First-principles data

When the surface reaction N₂H₄(ads) + O(ads) → NH₂NH(ads) + OH(ads) on Mo(321) is calculated with optB88-vdW//rev-vdW-DF2 (remark: not checked against measurements), the reaction energy with each species adsorbed separately is -0.37 eV. When decomposition of surface-bound Ru(cyclo-CCH₂CH₂CHCHCH₂CH₂CH) to adsorbed Ru and adsorbed cyclo-CCH₂CH₂CHCHCH₂CH₂CH on ruthenium (0001) is calculated with RPBE//rev-vdW-DF2 (remark: this method puts whole depositions too far uphill), the reaction energy with each species adsorbed separately is 0.38 eV. We ran rev-vdW-DF2//r2SCAN+rVV10 on the etch step (*O)3SiF + HF(g) + HF(g) → (*O)2SiF2 + *OH + HF(g) (HF breaking the Si-O back bond, with a second HF as the proton's relay) on amorphous SiO2 with 1.4 free OH per nm² (at the Si that starts bonded to F at 1.58, O at 1.63, O at 1.63 and O at 1.65 Å, whose 1.65 Å bond breaks, 1.45 nm² cell) (remark: not checked against measurements; one patch of a glass that a learned potential made; one site of one small amorphous model; the surface is metastable, as it has a lower form) and found that its energy of the separated products relative to the separated reactants for the best site found is -1.83 eV.